Calculated properties

Ca₂Rh₄GeP₃ [P-4m2] by r²SCAN (remark: metallic, and in good metals electrons carry most of the heat) => Pugh's ratio B/G 2.67, speed of longitudinal sound waves 5.73 km s⁻¹, transverse speed of sound 2.87 km s⁻¹, Debye velocity 3.22 km s⁻¹, θD 377 K, κph,min 0.99 W/mK
Ta₅Nb₄Mo [P4/mmm] by r²SCAN (remark: metallic, and in good metals electrons carry most of the heat) => Pugh's ratio B/G 3.91, speed of longitudinal sound waves 4.53 km s⁻¹, transverse speed of sound 1.98 km s⁻¹, Debye velocity 2.23 km s⁻¹, θD 255 K, κph,min 0.69 W/mK
NiCoMnSe₃ [P2₁/m] by r2SCAN+rVV10 (remark: metallic, and in good metals electrons carry most of the heat) => Pugh's ratio B/G 1.57, speed of longitudinal sound waves 3.12 km s⁻¹, transverse speed of sound 1.83 km s⁻¹, Debye velocity 2.03 km s⁻¹, θD 227 K, κph,min 0.53 W/mK
MgNb₂V₂O₈ [C2] by r2SCAN+U => Pugh's ratio B/G 2.25, speed of longitudinal sound waves 5.89 km s⁻¹, transverse speed of sound 3.11 km s⁻¹, Debye velocity 3.48 km s⁻¹, θD 442 K, κph,min 1.2 W/mK